We ran r2SCAN+rVV10 on La3Te4Br [Pnma] and found that its compression modulus is 56 GPa.
We ran r2SCAN on Ba$_2$AuZn$_2$ [C2/m, #12] and found that its hyperbolic bandwidth is 0.00 eV and its mean imaginary part of the interband dielectric function from 800 to 2500 nm is 39.
We ran r2SCAN with spin–orbit coupling on Cs$_2$TeCl$_4$F$_2$ [I4/mmm, #139] and found that its spin-splitting energy ΔE (VB) is 0.00 meV, its linear spin-splitting coefficient for holes is 0.00 eV Å, its magnitude of the conduction-band spin splitting is 0.00 meV and its CB spin-splitting coefficient α is 0.00 eV Å.
When LiGaOS [Pmc21] is calculated with r2SCAN, the computed bandgap is 3.65 eV.
When KScPuCl$_6$ [P-31c, #163] is calculated with r2SCAN+U, the formation energy relative to the convex hull is 18 meV/atom and the crystallographic density D$_x$ is 3.20 g/cm3.
When La6Ag5In [Cmmm] is calculated with r2SCAN, the mean imaginary part of the interband dielectric function from 800 to 2500 nm is 32.
When Cs$_3$YPu$_2$Se$_6$ [C2/m, #12] is calculated with r2SCAN+rVV10, the formation energy relative to the convex hull is 2 meV/atom, the cohesive energy (E$_{coh}$) is 4.43 eV/atom and the crystallographic density D$_x$ is 6.05 g/cm3.
We ran r2SCAN on TiNi6In [P-6m2] and found that its DOS(E$_F$) is 0.67 per eV per atom.
We ran HSE06 on MgCdSe$_2$ [Pc, #7] and found that its computed bandgap is 2.21 eV.
When AcCoIrO$_6$ [P312, #149] is calculated with r2SCAN+U, the 3d orbital population per Co atom (occupied states) is 7.1, the band center ε_3d − E$_{VBM}$ of occupied Co states is -2.42 eV, the 6d orbital population per Ac atom (occupied states) is 0.9, the band center ε_6d − E$_{VBM}$ of occupied Ac states is -3.78 eV, the 5f orbital population per Ac atom (occupied states) is 0.4 and the band center ε_5f − E$_{VBM}$ of occupied Ac states is -3.11 eV.
When CePr$_3$N$_4$ [Cmmm, #65] is calculated with r2SCAN, the M$_{tot}$ (excl. Pr 4f) is 0.49 μB per formula unit, the magnetisation without the praseodymium 4f contribution is 0.041 T and the percentage spin polarisation at E$_F$ without the 4f moments of Pr is 72.
We ran r2SCAN on Sr$_2$Pd$_4$Ga$_3$Al [P-4m2, #115] and found that its average Bader charge of Sr is 1.41 e, its average Bader charge of Pd is -1.18 e, its average Bader charge of Ga is 0.18 e and its average Bader charge of Al is 1.34 e.
When BaAu$_4$Sn$_{12}$ [Im-3, #204] is calculated with r2SCAN, the elastic tensor component C$_{11}$ is 112 GPa, the elastic tensor component C$_{12}$ is 44.6 GPa and the elastic tensor component C$_{44}$ is 23.6 GPa.
We ran HSE06 on CrSnTe4 [Imma] and found that its computed bandgap is 0.00 eV.
We ran r2SCAN+rVV10 on C$_8$H$_{20}$N$_4$P$_2$S$_2$ [P2$_1$/c, #14] and found that its formation energy relative to the convex hull is 147 meV/atom, its cohesive energy (E$_{coh}$) is 4.07 eV/atom and its crystallographic density D$_x$ is 1.37 g/cm3.
When Ce$_3$CBi [Pm-3m, #221] is calculated with r2SCAN, the net spin moment is 0.64 μB per atom.
When Cs$_3$SrPb$_2$F$_9$ [P-3m1, #164] is calculated with r2SCAN with spin–orbit coupling, the spin-splitting energy ΔE (VB) is 0.00 meV, the linear spin-splitting coefficient for holes is 0.00 eV Å, the magnitude of the conduction-band spin splitting is 0.00 meV and the CB spin-splitting coefficient α is 0.00 eV Å.
We ran r2SCAN on Cd$_3$BeS$_4$ [P-43m, #215] and found that its highest S NQR frequency is 1.68 MHz.
We ran r2SCAN on Ag$_6$AlF$_{12}$ [R-3, #148] and found that its PDOS(E$_F$) of silver 4d orbitals per eV per atom of Ag is 0.43, its PDOS(E$_F$) of aluminum 3p orbitals per eV per atom of Al is 0.004 and its PDOS(E$_F$) of fluorine 2p orbitals per eV per atom of F is 0.10.
When K2Hg3Br8 [C2/m] is calculated with r2SCAN+rVV10 shifted to the HSE06 gap, the refractive index at 589 nm in a direction 32° from the a axis is 1.84, the RI at 589 nm (along b) is 1.92 and the refractive index at 589 nm at 46° to the c axis is 2.10.
When YRh2Cu3 [P6/mmm] is calculated with r2SCAN, the worst-axis resistivity scaling figure of merit ρ$_0$ × λ is 14.0 ×10⁻¹⁶ Ω m² and the degree of transport spin polarisation is 32 %.
We ran r2SCAN on NaHgPO$_4$ [Cmcm, #63] and found that its compression modulus is 77 GPa.
We ran r2SCAN on LaY$_2$Co$_6$ [P6/mmm, #191] and found that its average Bader charge of La is 1.39 e, its average Bader charge of Y is 1.69 e and its average Bader charge of Co is -0.79 e.
When BaNiIO$_6$ [P312, #149] is calculated with r2SCAN, the formation energy relative to the convex hull is 0.0 meV/atom, the cohesive energy (E$_{coh}$) is 4.08 eV/atom, the crystallographic density D$_x$ is 5.29 g/cm3 and the ΔH$_f$ (incl. SOC) is -1.292 eV/atom.